Computed values

- β-Si3N4 (P63/m), Ge on Si's site next to a vacancy of N, on the N site with 3 Si neighbours at a mean 1.73 Å, net spin 0 μB at charge +1 and 1 μB at charge 0, in a metastable form at charge +1: DFT (r2SCAN) ΔQ in the one-dimensional configuration coordinate diagram (+1/0) 2.16 amu^½ Å, max. atomic displacement, +1/0 0.19 Å
- neutral Si atom interacting with a neutral Ca atom in vacuum, lowest potential curve found, separated-atom asymptote set to zero: scalar-relativistic Hartree-Fock (remark: not checked against measurements) potential energy of interaction with the atoms 0.15 Å apart 9949.4 eV, potential energy of interaction with the atoms 0.2 Å apart 5709.8 eV, potential energy of interaction with the atoms 0.25 Å apart 3605.3 eV, potential energy of interaction with the atoms 0.3 Å apart 2471.4 eV, potential energy of interaction with the atoms 0.35 Å apart 1765.1 eV, potential energy of interaction with the atoms 0.4 Å apart 1247.1 eV
- non-crystalline Ga-Zn oxide of metal composition Ga:Zn = 5:1, Zn atom (neighbours O at 1.94, 1.95, 1.98 and 2.01 Å; nearest metal Ga at 3.15 Å; 2.33 Å from the defect) at interstitial H (charge 0; as H on metal; nearest metals Zn at 1.8 Å, Zn at 2.3 Å, Ga at 2.5 Å, Ga at 2.9 Å and Ga at 3.1 Å): HSE06 on r²SCAN geometries (remark: a learned potential made the glass; the isotropic part lacks core polarization; this form is never the stable one in HSE06) isotropic ⁶⁷Zn hyperfine coupling constant -10.0 MHz, smallest-magnitude principal value of the ⁶⁷Zn hyperfine tensor -8.0 MHz, ⁶⁷Zn hyperfine coupling Ayy (intermediate-magnitude principal value) -10.7 MHz, ⁶⁷Zn hyperfine tensor eigenvalue of greatest magnitude -11.4 MHz
- gaseous CuCp⁻, doublet, anion of: (cyclopentadienyl)copper: ωB97X-D3(BJ) (remark: a structure keeps a stray imaginary mode) zero-point energy correction 2.206 eV